1. Co2Al3 (space group C2/m), (100) surface, 14.8 Å film: DFT (PBE) (remark: doubtful: it includes the strain energy of another functional's geometry) surface energy per unit area 0.89 J/m^2
2. D019 Ti3Sn, (0001) surface, 9.4 Å film: PET-MAD-S 1.6 (machine-learned potential) surface energy per unit area 1.69 J/m^2
3. D0a Cu3Al, (001) surface, 9.0 Å film: PET-OMat-S (machine-learned potential) surface energy per unit area 1.42 J/m^2
4. ordered Ge0.5Si0.5O2 (space group P2_1/c), (001) surface, 9.4 Å film: SevenNet-0+D3(BJ) (machine-learned potential) surface energy per unit area 1.86 J/m^2
5. Cu2AsBr (space group P3m1), (11-20) surface, 7.1 Å film: RPBE (remark: doubtful: it includes the strain energy of another functional's geometry) surface energy per unit area -0.03 J/m^2
6. Al2GeSiO7 (space group Cm), (010) surface, 11.8 Å film: SevenNet-l3i5+D3(BJ) (machine-learned potential) surface energy per unit area 1.83 J/m^2
7. TiO2(B) (space group C2/m), (001) surface, 18.8 Å film: DFT (PBE) (remark: doubtful: it includes the strain energy of another functional's geometry) surface energy per unit area 0.39 J/m^2; vs measured: TiO2 (rutile, P42/mnm): mean surface energy = 2.2 J/m² (calorimetry)
8. YNbO4 (space group P21), (100) surface, 5.1 Å film: DFT (PBE) (remark: doubtful: it includes the strain energy of another functional's geometry) surface energy per unit area 0.93 J/m^2
9. beta-tin-type InSb (space group I-4m2), (100) surface, 11.6 Å film: r2SCAN+SOC (remark: doubtful: it includes the strain energy of another functional's geometry) surface energy per unit area 0.29 J/m^2
10. Ce2Cu3Zn (space group Cm), (010) surface, 4.4 Å film: MACE-MPA-0 (machine-learned potential) surface energy per unit area 1.08 J/m^2
11. WPb2 (space group P6_222), (0001) surface, 10.1 Å film: MACE-MPA-0 (machine-learned potential) surface energy per unit area 0.32 J/m^2
12. Ti2CoAl3 (space group P4mm), (110) surface, 8.2 Å film: MACE-MPA-0 (machine-learned potential) surface energy per unit area 1.50 J/m^2
13. ZnWO4 (space group P2/c), (001) surface, 7.5 Å film: DFT (PBE) surface energy per unit area 0.95 J/m^2
14. awaruite (Ni3Fe), (111) surface, 8.2 Å film: DFT (LDA) (remark: doubtful: it includes the strain energy of another functional's geometry) surface energy per unit area 2.56 J/m^2
15. TiNbN2 (space group I4_1/amd), (001) surface, 8.6 Å film: DFT (r2SCAN) surface energy per unit area 1.41 J/m^2
16. YAuPb (space group F-43m), (110) surface, 9.5 Å film: DFT (PBE) surface energy per unit area 1.03 J/m^2